Relaxed structures from a DFT study of an O vacancy holding one H in amorphous In-W-Zn oxide (In:W:Zn = 3:1:2)

They can include metastable forms and reference structures, such as a clean host or a free molecule. Learned potentials proposed many of the starting structures, and made any amorphous part.

A periodic cell (HIn30O94W10Zn20, charge +1), relaxed in r2SCAN:
155
Lattice="12.6361 0 0 0 12.6361 0 0 0 12.6361" pbc="T T T"
O 2.98 6.944 0.129
O 1.096 11.453 0.09
Zn 11.722 0.853 0.239
O 0.836 8.866 0.161
O 4.257 11.85 0.228
O 9.697 5.455 0.398
W 12.385 10.315 0.419
O 10.968 11.657 0.442
O 9.993 1.687 0.54
In 5.001 6.726 0.642
In 2.519 0.239 0.696
O 4.556 4.477 0.779
In 8.882 12.268 1.042
Zn 11.739 5.338 1.066
O 5.99 8.77 1.077
O 11.17 8.895 1.09
O 0.675 1.298 1.17
O 6.966 5.955 1.308
O 1.312 5.168 1.397
In 9.166 9.001 1.409
O 3.246 2.176 1.489
O 6.647 11.974 1.592
O 6.135 2.516 1.691
O 3.278 9.571 1.735
In 5.08 10.611 1.925
In 1.166 3.179 2.002
Zn 2.356 6.702 2.131
W 4.515 3.305 2.174
Zn 7.204 4.182 2.153
O 11.757 3.658 2.29
O 0 10.603 2.367
In 10.092 2.372 2.607
O 9.241 10.743 2.637
O 8.639 0.917 2.704
O 11.219 6.287 2.726
O 4.379 6.866 2.716
Zn 12.037 8.012 2.705
O 2.185 12.15 2.77
Zn 0.45 0.396 2.93
O 8.854 4.134 3.013
In 6.486 7.77 2.963
O 8.553 7.833 2.966
In 6.697 0.794 3.166
In 1.905 9.992 3.22
Zn 9.283 6.103 3.26
O 1.295 7.859 3.316
O 11.25 0.561 3.389
O 3.294 4.04 3.456
O 5.718 4.236 3.553
O 4.837 1.654 3.656
O 6.324 9.784 3.651
O 1.451 1.96 3.835
In 11.009 11.126 3.783
O 4.471 11.461 3.917
In 11.536 4.736 4.22
O 11.24 9.057 4.242
In 3.141 0.581 4.272
Zn 8.182 10.498 4.288
O 0.885 5.015 4.598
In 4.612 5.874 4.585
O 10.565 2.885 4.762
O 6.423 6.874 4.822
O 6.989 12.02 4.828
H 1.707 10.239 4.983
O 7.43 2.228 5.122
Zn 8.764 3.718 5.136
O 9.764 5.508 5.123
Zn 1.251 6.867 5.096
In 1.984 3.415 5.236
In 5.498 2.911 5.338
W 5.439 10.525 5.277
O 12.301 11.961 5.434
In 11.347 1.167 5.541
O 4.213 9.243 5.504
O 9.701 10.55 5.579
O 3.57 2.191 5.921
O 3.07 6.592 5.921
W 10.861 8.737 6.049
O 12.2 7.543 6.075
O 6.863 9.617 6.184
Zn 7.332 7.648 6.271
In 7.598 0.563 6.429
O 5.224 4.689 6.389
O 2.605 12.617 6.41
O 0.342 2.288 6.503
O 9.345 7.877 6.519
O 4.943 11.725 6.546
In 0.982 11.193 6.776
O 9.696 0.795 6.891
O 11.819 4.73 6.889
Zn 9.985 5.566 7.048
O 5.684 1.403 7.187
In 3.444 8.322 7.231
O 8.572 4.077 7.271
O 1.876 4.251 7.406
O 11.357 9.819 7.406
Zn 9.769 11.413 7.438
W 4.004 0.692 7.452
O 1.867 9.544 7.671
W 0.144 3.573 7.799
Zn 6.88 4.835 7.831
In 3.733 5.063 7.818
O 7.696 11.719 7.954
O 7.027 6.854 8.08
Zn 9.4 2.51 8.16
Zn 6.985 9.9 8.188
O 5.145 9.194 8.448
O 3.377 2.125 8.562
O 11.342 2.62 8.591
O 10.436 6.425 8.738
O 3.602 6.889 8.735
O 0.441 11.674 8.73
O 4.001 12.306 8.9
O 5.409 4.736 9.152
Zn 8.668 7.217 9.174
O 1.059 2.698 9.473
O 0.371 7.665 9.528
In 0.847 9.777 9.543
O 9.876 11.559 9.53
O 8.378 1.845 9.637
O 12.385 4.773 9.551
In 5.46 7.231 9.604
O 8.052 9.039 9.742
Zn 11.699 12.227 9.875
In 7.926 12.469 9.924
In 4.442 10.508 9.959
W 11.737 6.617 10.152
W 2.895 2.502 10.366
O 8.412 5.836 10.544
W 12.022 3.04 10.632
O 2.571 10.014 10.637
In 9.87 9.804 10.721
O 6.285 11.247 10.725
O 10.595 7.826 10.844
O 11.813 1.215 10.897
O 4.643 2.343 10.937
O 10.37 3.625 10.949
O 2.752 4.223 10.927
O 11.93 10.304 11.031
In 5.579 4.17 11.182
O 4.946 8.738 11.173
O 2.268 1.23 11.382
O 5.957 6.226 11.464
In 8.744 2.42 11.65
O 12.368 6.064 11.806
In 6.871 9.351 11.762
O 7.765 0.54 11.965
O 0.272 3.457 12.082
Zn 1.726 5.452 12.147
O 7.433 3.972 12.186
W 8.165 5.901 12.31
In 2.898 9.016 12.395
O 8.65 10.345 12.407
Zn 5.971 12.551 12.394
O 8.228 7.744 12.451

A periodic cell (HIn30O94W10Zn20, charge +1), relaxed in HSE06:
155
Lattice="12.6361 0 0 0 12.6361 0 0 0 12.6361" pbc="T T T"
O 2.987 6.96 0.141
O 1.087 11.47 0.103
Zn 11.729 0.85 0.226
O 0.842 8.891 0.168
O 4.257 11.888 0.274
O 9.683 5.442 0.36
W 12.392 10.326 0.422
O 10.97 11.648 0.441
O 10.004 1.682 0.553
In 5.002 6.677 0.626
In 2.517 0.248 0.736
O 4.477 4.518 0.939
Zn 11.739 5.313 1.058
O 5.969 8.758 1.065
O 11.182 8.908 1.095
In 8.891 12.252 1.052
O 0.671 1.291 1.184
O 6.96 5.895 1.243
O 1.32 5.146 1.405
In 9.186 8.99 1.405
O 3.214 2.196 1.571
O 6.654 11.958 1.6
O 6.09 2.51 1.691
O 3.272 9.596 1.734
In 5.079 10.611 1.925
In 1.157 3.164 1.997
Zn 2.367 6.693 2.136
W 4.508 3.306 2.235
Zn 7.206 4.153 2.154
O 11.758 3.638 2.295
O 0.006 10.609 2.366
In 10.092 2.355 2.616
O 9.254 10.734 2.628
O 8.619 0.925 2.681
O 11.224 6.271 2.708
O 4.401 6.872 2.707
Zn 12.041 8 2.712
O 2.183 12.158 2.799
O 8.519 7.793 2.899
Zn 0.447 0.41 2.953
O 8.861 4.111 3.004
In 6.46 7.799 2.958
In 6.69 0.778 3.161
In 1.897 9.993 3.216
Zn 9.293 6.091 3.257
O 1.304 7.851 3.317
O 11.241 0.54 3.418
O 3.343 4.055 3.583
O 5.753 4.215 3.566
O 6.326 9.794 3.646
O 4.853 1.63 3.691
O 1.454 1.97 3.846
In 11.017 11.113 3.782
O 4.485 11.462 3.908
In 11.543 4.716 4.196
O 11.238 9.058 4.239
In 3.145 0.581 4.288
Zn 8.182 10.515 4.274
O 0.868 5.006 4.639
In 4.622 5.86 4.556
O 10.579 2.866 4.754
O 6.411 6.889 4.802
O 6.995 12.028 4.827
H 1.728 10.227 4.973
Zn 8.781 3.699 5.136
O 9.798 5.489 5.106
Zn 1.247 6.864 5.105
O 7.418 2.226 5.167
In 1.987 3.407 5.242
In 5.487 2.898 5.344
W 5.441 10.546 5.271
O 4.228 9.27 5.514
O 12.298 11.956 5.467
In 11.335 1.155 5.558
O 9.708 10.546 5.555
O 3.57 2.176 5.937
O 3.091 6.609 5.929
W 10.846 8.758 6.046
O 12.197 7.594 6.089
Zn 7.319 7.678 6.246
O 6.864 9.641 6.171
O 5.216 4.695 6.343
In 7.584 0.557 6.441
O 2.617 12.609 6.418
O 0.328 2.292 6.516
O 9.35 7.869 6.474
O 4.954 11.742 6.52
In 0.996 11.223 6.8
O 9.684 0.789 6.891
O 11.848 4.737 6.923
Zn 10.006 5.566 7.035
O 5.67 1.392 7.223
In 3.443 8.366 7.227
O 8.584 4.091 7.262
O 1.889 4.235 7.419
O 11.28 9.824 7.424
Zn 9.773 11.414 7.441
W 3.996 0.699 7.472
Zn 6.881 4.888 7.729
In 3.713 5.149 7.724
O 1.857 9.558 7.672
W 0.156 3.569 7.806
O 7.706 11.724 7.964
O 7.024 6.893 8.064
Zn 9.389 2.525 8.186
Zn 6.986 9.904 8.185
O 5.141 9.213 8.444
O 3.335 2.073 8.579
O 11.348 2.63 8.588
O 10.437 6.425 8.745
O 3.608 6.925 8.712
O 0.435 11.648 8.748
O 4.019 12.267 8.875
O 5.406 4.769 9.036
Zn 8.664 7.219 9.181
O 1.048 2.699 9.48
O 0.357 7.675 9.528
O 12.374 4.77 9.562
In 5.454 7.242 9.586
In 0.871 9.778 9.562
O 9.868 11.557 9.564
O 8.354 1.835 9.651
O 8.063 9.048 9.751
Zn 11.695 12.218 9.89
In 7.931 12.457 9.932
In 4.46 10.498 9.966
W 11.736 6.625 10.145
W 2.879 2.543 10.375
O 8.358 5.823 10.529
W 12.003 3.047 10.624
O 2.597 9.991 10.649
In 9.877 9.801 10.73
O 6.284 11.248 10.743
O 10.597 7.824 10.835
O 11.813 1.225 10.886
O 4.643 2.426 10.871
O 10.35 3.603 10.921
O 2.691 4.236 10.925
In 5.746 4.145 10.963
O 11.938 10.293 11.046
O 4.982 8.727 11.151
O 2.305 1.302 11.439
O 5.904 6.178 11.428
In 8.765 2.383 11.661
O 12.367 6.077 11.787
In 6.882 9.338 11.763
O 7.798 0.508 11.973
O 0.209 3.459 12.086
O 7.45 3.934 12.129
Zn 1.722 5.482 12.16
W 8.155 5.89 12.297
O 8.217 7.718 12.443
In 2.901 9.014 12.414
O 8.657 10.312 12.415
Zn 5.987 12.538 12.411

A periodic cell (In30O95W10Zn20), relaxed in r2SCAN:
155
Lattice="12.6361 0 0 0 12.6361 0 0 0 12.6361" pbc="T T T"
O 2.994 6.929 0.131
Zn 11.762 0.927 0.226
O 0.901 8.921 0.301
In 2.611 0.198 0.396
O 9.728 5.453 0.444
W 12.392 10.351 0.359
O 10.998 11.729 0.449
O 10.036 1.754 0.545
O 4.617 4.458 0.71
In 5.011 6.712 0.673
In 8.933 12.258 1.006
O 0.765 1.357 1.07
O 3.504 2.012 1.14
Zn 11.788 5.371 1.093
O 6.094 8.738 1.108
O 11.237 8.959 1.167
O 1.275 5.216 1.394
O 6.98 5.969 1.357
In 9.222 9.002 1.408
O 6.563 12.004 1.53
O 6.249 2.543 1.732
O 3.368 9.543 1.669
In 5.163 10.525 1.914
In 1.178 3.186 2.037
W 4.51 3.185 2.039
Zn 2.347 6.761 2.131
O 11.775 3.675 2.313
Zn 7.13 4.24 2.295
O 0.056 10.789 2.341
O 2.436 12.163 2.359
In 10.102 2.384 2.609
O 9.248 10.745 2.639
Zn 0.549 0.244 2.709
O 8.702 0.857 2.69
O 4.374 6.86 2.74
O 11.303 6.329 2.76
Zn 12.099 8.071 2.781
O 8.85 4.144 2.989
In 6.571 7.725 2.974
O 8.639 7.831 2.98
In 6.732 0.817 3.15
In 1.974 10.119 3.122
O 3.106 3.777 3.151
Zn 9.351 6.086 3.226
O 1.384 7.983 3.376
O 11.391 0.521 3.47
O 4.793 1.59 3.549
O 5.527 4.238 3.565
O 6.359 9.723 3.705
O 1.407 1.802 3.79
In 11.002 11.141 3.831
O 4.543 11.396 3.814
In 3.097 0.407 4.158
In 11.591 4.758 4.257
O 11.423 9.161 4.309
Zn 8.162 10.468 4.269
O 0.974 4.974 4.585
In 4.635 5.931 4.638
O 10.556 2.908 4.723
O 6.472 6.858 4.846
O 1.831 11.369 4.806
O 6.981 12.011 4.821
O 7.4 2.233 4.971
Zn 8.741 3.722 5.103
O 9.783 5.484 5.083
Zn 1.278 6.866 5.126
In 1.964 3.261 5.181
In 5.425 2.841 5.284
W 5.406 10.562 5.28
In 11.331 1.223 5.54
O 4.147 9.309 5.504
O 9.616 10.357 5.582
O 3.511 1.987 5.826
O 3.095 6.646 5.957
O 12.117 7.433 5.983
O 11.732 11.895 5.99
W 10.803 8.672 6.064
Zn 7.288 7.711 6.321
O 6.737 9.646 6.267
In 7.568 0.609 6.408
O 5.152 4.636 6.367
O 0.34 2.308 6.457
O 9.293 7.755 6.49
O 4.793 11.849 6.451
In 0.979 11.306 6.714
O 9.609 0.923 6.874
O 11.802 4.747 6.852
Zn 9.949 5.595 7.008
O 5.746 1.542 7.089
O 2.459 0.125 7.205
O 8.518 4.114 7.228
O 1.872 4.265 7.345
In 3.436 8.433 7.292
Zn 10.049 11.518 7.279
O 1.718 9.497 7.508
O 11.266 9.57 7.525
W 4.078 0.744 7.576
W 0.152 3.604 7.765
Zn 6.817 4.842 7.807
In 3.706 5.117 7.812
O 7.648 11.781 7.936
Zn 9.379 2.565 8.133
O 6.957 6.873 8.099
Zn 6.893 10.031 8.288
O 3.535 2.345 8.556
O 11.345 2.64 8.551
O 5.062 9.324 8.567
O 10.402 6.401 8.732
O 3.584 6.94 8.746
O 0.35 11.591 8.717
O 4.459 12.511 9.074
O 5.382 4.777 9.16
Zn 8.63 7.19 9.155
O 1.072 2.74 9.408
In 0.808 9.72 9.43
O 12.391 4.794 9.502
O 0.354 7.633 9.49
O 9.916 11.571 9.452
In 5.421 7.325 9.634
O 8.402 1.913 9.651
O 8.044 9.001 9.74
Zn 11.706 12.264 9.866
In 7.998 12.52 9.858
W 11.71 6.609 10.132
In 4.439 10.687 10.214
W 2.95 2.586 10.314
O 2.541 9.892 10.527
W 12.049 3.059 10.584
O 8.466 5.851 10.582
In 9.856 9.809 10.632
O 6.486 11.172 10.678
O 10.589 7.835 10.824
O 11.821 1.239 10.874
O 10.407 3.658 10.929
O 2.746 4.298 10.883
O 4.64 2.404 11.007
O 11.904 10.228 11.063
O 2.27 1.216 11.172
In 5.593 4.233 11.188
O 4.956 8.781 11.254
O 5.993 6.286 11.478
In 8.776 2.455 11.659
O 12.355 6.071 11.783
In 6.937 9.313 11.76
O 7.842 0.544 11.95
O 0.323 3.484 12.016
Zn 1.715 5.454 12.146
O 7.452 4.002 12.175
W 8.199 5.889 12.34
In 2.914 8.988 12.337
O 4.276 11.707 12.31
Zn 6.045 12.489 12.291
O 8.72 10.33 12.405
O 8.28 7.732 12.487
O 1.063 11.497 12.559

A periodic cell (HIn30O94W10Zn20, net moment 1 μB), relaxed in r2SCAN:
155
Lattice="12.6361 0 0 0 12.6361 0 0 0 12.6361" pbc="T T T"
O 2.957 7.007 0.119
O 1.012 11.611 0.059
O 0.864 9.007 0.157
O 4.227 11.8 0.273
Zn 11.752 0.987 0.354
O 9.697 5.543 0.406
W 12.376 10.4 0.477
O 10.966 11.767 0.46
O 9.973 1.745 0.59
In 4.989 6.773 0.559
In 2.511 0.254 0.683
O 4.641 4.446 0.659
O 5.978 8.828 1.045
In 8.872 12.285 1.025
Zn 11.725 5.426 1.088
O 11.169 8.964 1.092
O 0.739 1.472 1.233
O 3.47 2.032 1.33
O 6.954 6.015 1.284
In 9.153 9.029 1.346
O 1.245 5.314 1.425
O 6.633 11.982 1.63
O 6.263 2.494 1.666
O 3.247 9.58 1.77
W 4.588 3.239 2.034
In 5.049 10.632 1.98
In 1.18 3.355 2.132
Zn 7.223 4.224 2.083
Zn 2.381 6.816 2.131
O 11.721 3.706 2.299
O 0.01 10.695 2.366
In 10.048 2.423 2.635
O 9.198 10.752 2.594
O 11.163 6.356 2.745
O 4.415 6.853 2.659
O 8.722 0.854 2.772
Zn 11.991 8.073 2.75
O 2.17 12.245 2.801
In 6.485 7.796 2.883
O 8.555 7.904 2.943
Zn 0.491 0.555 2.96
O 8.825 4.174 3.03
O 3.235 3.97 3.146
In 6.761 0.771 3.212
In 1.903 10.08 3.246
Zn 9.225 6.16 3.312
O 1.295 7.959 3.319
O 11.333 0.54 3.508
O 5.71 4.157 3.501
O 4.889 1.636 3.634
O 6.2 9.748 3.679
In 10.93 11.137 3.787
O 1.472 2.107 3.945
O 4.335 11.397 3.998
In 11.461 4.766 4.221
Zn 8.049 10.431 4.194
In 3.149 0.698 4.294
O 11.41 9.17 4.279
O 0.798 5.109 4.488
In 4.803 5.794 4.484
O 6.528 6.859 4.73
O 10.534 2.899 4.753
O 6.915 11.968 4.854
Zn 0.968 6.97 5.043
H 1.601 10.462 5.004
O 9.712 5.509 5.143
O 7.532 2.124 5.154
Zn 8.752 3.717 5.223
In 2.176 3.752 5.181
In 5.61 2.848 5.331
W 5.301 10.447 5.367
O 9.588 10.381 5.418
In 11.333 1.23 5.581
O 4.132 9.107 5.601
O 3.166 5.712 5.703
O 3.623 2.328 5.902
O 11.924 11.891 5.866
O 11.928 7.509 6.022
W 10.647 8.811 6.043
O 6.786 9.614 6.199
Zn 7.206 7.644 6.298
O 2.559 0.141 6.412
O 5.581 4.604 6.41
In 7.707 0.412 6.453
O 9.193 7.85 6.477
O 0.328 2.207 6.586
O 4.809 11.666 6.595
In 1.042 11.325 6.771
O 11.83 4.668 6.87
In 2.797 8.052 6.948
O 9.758 0.79 6.999
O 5.687 1.351 7.145
Zn 10.05 5.603 7.052
O 8.676 4.072 7.317
W 4.002 0.771 7.472
O 1.877 4.238 7.476
O 11.12 9.697 7.537
In 3.89 4.926 7.67
Zn 10.659 11.683 7.672
W 0.188 3.534 7.795
O 1.903 9.747 7.772
Zn 6.978 4.83 7.864
O 7.033 6.848 8.09
O 7.459 11.824 8.081
Zn 9.444 2.517 8.231
Zn 7.037 9.964 8.204
O 3.636 6.855 8.412
O 3.424 2.228 8.55
O 5.282 9.232 8.55
O 0.044 11.685 8.64
O 11.369 2.656 8.706
O 10.454 6.496 8.727
O 3.946 12.392 8.923
O 5.425 4.75 9.147
Zn 8.664 7.261 9.146
O 1.093 2.745 9.505
In 5.38 7.3 9.485
O 0.401 7.742 9.496
O 12.382 4.842 9.576
In 0.785 9.877 9.572
O 9.878 11.695 9.63
O 8.37 1.916 9.696
O 8.076 9.07 9.751
In 4.415 10.53 9.894
In 7.893 12.531 9.959
W 11.76 6.694 10.13
Zn 11.701 12.285 10.204
W 2.912 2.563 10.384
O 8.465 5.862 10.526
O 2.522 10.161 10.642
W 12.028 3.155 10.666
In 9.847 9.859 10.681
O 10.621 7.902 10.829
O 6.229 11.285 10.791
O 4.671 2.371 10.905
O 11.89 1.329 11.027
O 2.789 4.263 10.99
O 10.378 3.676 11.061
O 11.905 10.385 11.057
In 5.58 4.225 11.165
O 4.84 8.765 11.204
O 2.289 1.278 11.387
O 5.966 6.301 11.387
In 8.73 2.461 11.693
In 6.82 9.387 11.716
O 12.367 6.175 11.801
O 7.737 0.586 12.008
O 0.332 3.615 12.078
O 7.439 4.043 12.194
Zn 1.689 5.5 12.166
W 8.175 5.953 12.277
O 8.204 7.796 12.412
In 2.935 9.109 12.379
O 8.633 10.387 12.379
Zn 5.942 12.532 12.432

A periodic cell (HIn30O94W10Zn20, net moment 1 μB), relaxed in HSE06:
155
Lattice="12.6361 0 0 0 12.6361 0 0 0 12.6361" pbc="T T T"
O 2.967 7.015 0.13
O 0.979 11.651 0.052
O 0.885 9.056 0.181
O 4.215 11.757 0.267
Zn 11.764 1.014 0.351
O 9.675 5.525 0.39
W 12.377 10.418 0.477
O 10.965 11.781 0.476
O 9.979 1.773 0.601
In 4.99 6.74 0.564
In 2.516 0.231 0.689
O 4.649 4.409 0.65
O 5.956 8.816 1.048
In 8.88 12.276 1.029
Zn 11.72 5.403 1.09
O 11.177 8.983 1.086
O 0.766 1.494 1.242
O 3.581 1.951 1.275
O 6.943 5.987 1.262
In 9.166 9.016 1.342
O 1.226 5.307 1.417
O 6.619 11.981 1.641
O 6.296 2.505 1.692
O 3.244 9.583 1.795
W 4.596 3.2 2.009
In 5.043 10.628 1.987
Zn 7.21 4.24 2.138
Zn 2.378 6.813 2.127
In 1.167 3.362 2.154
O 11.716 3.687 2.315
O 0.014 10.706 2.358
In 10.03 2.422 2.643
O 9.197 10.741 2.581
O 11.167 6.346 2.742
O 4.425 6.834 2.653
Zn 11.996 8.065 2.744
O 8.719 0.848 2.76
O 2.181 12.242 2.803
In 6.474 7.814 2.879
O 8.536 7.885 2.906
Zn 0.5 0.562 2.961
O 3.203 3.896 3.071
O 8.826 4.169 3.054
In 6.765 0.766 3.212
Zn 9.24 6.167 3.332
O 1.295 7.948 3.318
In 1.885 10.076 3.25
O 11.345 0.518 3.539
O 5.665 4.145 3.505
O 4.896 1.625 3.63
O 6.209 9.755 3.679
In 10.924 11.134 3.761
O 1.476 2.089 3.96
O 4.365 11.409 3.992
In 11.46 4.748 4.213
Zn 8.06 10.445 4.194
In 3.159 0.689 4.292
O 11.401 9.178 4.257
O 0.789 5.075 4.498
In 4.819 5.794 4.477
O 6.516 6.877 4.72
O 10.538 2.882 4.75
O 6.929 11.976 4.857
Zn 0.981 6.943 5.038
H 1.611 10.452 5.001
O 9.742 5.498 5.149
O 7.511 2.12 5.17
In 2.183 3.724 5.168
Zn 8.765 3.702 5.239
In 5.595 2.841 5.327
O 9.616 10.405 5.399
W 5.318 10.471 5.357
In 11.33 1.228 5.596
O 4.149 9.147 5.606
O 3.175 5.63 5.651
O 3.626 2.307 5.893
O 11.94 11.914 5.92
O 11.956 7.556 6.014
W 10.663 8.826 6.024
O 6.788 9.632 6.197
Zn 7.213 7.664 6.287
O 2.576 0.126 6.415
O 5.587 4.596 6.399
O 9.212 7.871 6.416
In 7.693 0.419 6.462
O 0.318 2.23 6.597
O 4.832 11.684 6.571
In 1.04 11.365 6.819
O 11.865 4.689 6.891
O 9.74 0.795 6.993
In 2.825 8.14 6.972
Zn 10.064 5.583 7.061
O 5.67 1.357 7.171
O 8.675 4.072 7.323
W 4 0.765 7.484
O 1.892 4.234 7.496
O 11.096 9.704 7.52
In 3.891 4.964 7.629
Zn 10.636 11.679 7.663
W 0.206 3.549 7.801
Zn 6.97 4.847 7.849
O 1.889 9.779 7.791
O 7.035 6.866 8.084
O 7.463 11.841 8.092
Zn 7.022 9.983 8.214
Zn 9.437 2.518 8.253
O 3.658 6.882 8.369
O 3.374 2.174 8.555
O 5.271 9.242 8.568
O 11.374 2.675 8.697
O 10.453 6.507 8.724
O 0.059 11.671 8.686
O 3.973 12.355 8.9
O 5.398 4.776 9.126
Zn 8.662 7.274 9.155
O 1.075 2.758 9.513
In 5.381 7.307 9.477
O 0.388 7.764 9.492
O 12.364 4.853 9.575
In 0.8 9.889 9.608
O 9.872 11.681 9.642
O 8.372 1.897 9.717
O 8.074 9.081 9.766
In 4.427 10.527 9.927
In 7.901 12.524 9.969
W 11.758 6.711 10.116
Zn 11.688 12.286 10.217
W 2.888 2.574 10.384
O 8.449 5.88 10.532
W 11.993 3.165 10.651
In 9.841 9.859 10.693
O 2.54 10.133 10.663
O 10.618 7.908 10.808
O 6.241 11.274 10.804
O 4.651 2.408 10.851
O 11.87 1.346 11.018
O 10.345 3.667 11.025
O 2.748 4.254 10.998
In 5.586 4.23 11.129
O 11.896 10.376 11.082
O 4.857 8.762 11.207
O 2.298 1.3 11.398
O 5.941 6.295 11.379
In 8.723 2.447 11.707
In 6.826 9.367 11.727
O 12.365 6.201 11.772
O 7.76 0.562 12.019
O 0.261 3.632 12.068
O 7.433 4.037 12.14
Zn 1.676 5.519 12.165
W 8.161 5.938 12.274
O 8.191 7.775 12.427
In 2.963 9.112 12.407
O 8.634 10.363 12.388
Zn 5.949 12.496 12.443

A periodic cell (HIn30O94W10Zn20, charge -1), relaxed in r2SCAN:
155
Lattice="12.6361 0 0 0 12.6361 0 0 0 12.6361" pbc="T T T"
O 0.928 11.685 0.011
O 2.952 7.009 0.11
O 0.906 9.075 0.227
O 4.211 11.684 0.236
Zn 11.758 0.996 0.378
O 9.693 5.537 0.396
W 12.36 10.418 0.5
O 10.933 11.788 0.471
In 2.515 0.203 0.63
O 9.982 1.778 0.61
O 4.668 4.399 0.621
In 4.976 6.724 0.561
O 5.955 8.821 1.041
In 8.859 12.289 1.027
Zn 11.716 5.437 1.096
O 11.154 8.98 1.083
O 0.776 1.495 1.221
O 3.66 1.877 1.18
O 6.948 6.003 1.29
O 1.211 5.33 1.412
In 9.135 9.028 1.358
O 6.607 11.996 1.63
O 6.34 2.479 1.674
O 3.26 9.534 1.825
W 4.605 3.154 1.974
In 5.037 10.63 2.006
Zn 7.213 4.225 2.109
Zn 2.34 6.841 2.11
In 1.144 3.37 2.15
O 11.707 3.728 2.325
O 12.626 10.757 2.368
O 9.17 10.752 2.597
In 10.053 2.431 2.669
O 11.12 6.37 2.741
O 4.388 6.822 2.653
O 2.197 12.207 2.743
O 8.752 0.833 2.792
Zn 11.958 8.076 2.777
Zn 0.507 0.501 2.912
In 6.458 7.801 2.876
O 3.175 3.818 2.992
O 8.819 4.174 3.046
O 8.531 7.903 2.952
In 6.78 0.783 3.216
Zn 9.19 6.152 3.314
O 1.24 7.958 3.282
In 1.873 10.049 3.256
O 11.363 0.582 3.528
O 5.662 4.122 3.476
O 4.884 1.618 3.608
O 6.184 9.745 3.69
In 10.88 11.206 3.805
O 1.459 2.012 3.943
O 4.33 11.393 4.015
Zn 8.024 10.445 4.21
In 3.161 0.634 4.28
In 11.456 4.832 4.256
O 11.38 9.235 4.254
O 0.811 5.088 4.482
In 4.805 5.76 4.459
O 6.488 6.871 4.726
O 10.558 2.937 4.786
O 6.918 11.993 4.853
H 1.576 10.481 4.997
O 7.537 2.137 5.146
Zn 1.034 6.967 5.112
In 2.097 3.607 5.191
O 9.664 5.525 5.158
In 5.597 2.843 5.326
Zn 8.755 3.72 5.263
W 5.285 10.43 5.393
O 9.57 10.452 5.423
In 11.433 1.301 5.612
O 3.257 5.294 5.643
O 4.12 9.13 5.643
O 3.638 2.239 5.899
O 11.758 7.435 5.887
O 11.963 11.952 5.899
W 10.613 8.824 6.006
O 6.79 9.62 6.196
Zn 7.164 7.636 6.308
O 2.552 0.108 6.417
In 7.744 0.427 6.439
O 5.71 4.572 6.429
O 0.435 2.375 6.548
O 9.129 7.936 6.505
O 4.814 11.675 6.614
In 1.051 11.298 6.809
O 11.846 4.77 6.893
In 2.539 7.991 6.908
O 9.796 0.818 6.989
Zn 10.047 5.645 7.057
O 5.703 1.348 7.162
O 8.729 4.078 7.353
W 4.014 0.754 7.454
O 11.212 9.692 7.46
O 1.875 4.376 7.646
In 3.957 4.928 7.637
Zn 10.692 11.699 7.66
W 0.216 3.662 7.836
Zn 7.026 4.814 7.898
O 1.986 9.812 7.868
O 7.037 6.843 8.097
O 7.497 11.839 8.067
Zn 9.482 2.509 8.242
Zn 7.08 9.985 8.2
O 3.688 6.879 8.305
O 3.41 2.237 8.524
O 5.35 9.264 8.579
O 11.409 2.669 8.675
O 10.461 6.544 8.728
O 0.021 11.693 8.669
O 3.941 12.416 8.941
Zn 8.66 7.281 9.134
O 5.446 4.743 9.151
O 1.083 2.753 9.533
In 5.362 7.311 9.456
O 0.399 7.774 9.516
O 12.368 4.867 9.585
In 0.808 9.909 9.615
O 9.876 11.679 9.63
O 8.396 1.907 9.701
O 8.092 9.079 9.76
In 4.395 10.535 9.869
In 7.895 12.531 9.96
W 11.759 6.718 10.142
Zn 11.681 12.27 10.234
W 2.932 2.549 10.36
O 8.475 5.885 10.521
W 12.029 3.129 10.659
In 9.839 9.86 10.71
O 2.528 10.201 10.703
O 6.229 11.288 10.78
O 4.689 2.357 10.875
O 10.616 7.904 10.863
O 11.865 1.319 11.043
O 10.372 3.671 11.014
O 2.8 4.24 11.001
O 11.892 10.368 11.082
In 5.579 4.221 11.158
O 4.829 8.763 11.189
O 2.31 1.246 11.343
O 5.97 6.304 11.388
In 8.739 2.459 11.701
In 6.802 9.375 11.706
O 12.373 6.19 11.804
O 7.737 0.584 12.014
O 0.307 3.621 12.075
O 7.447 4.047 12.167
Zn 1.688 5.483 12.16
W 8.169 5.95 12.269
O 8.192 7.794 12.424
In 2.991 9.134 12.414
O 8.608 10.383 12.391
Zn 5.929 12.488 12.424
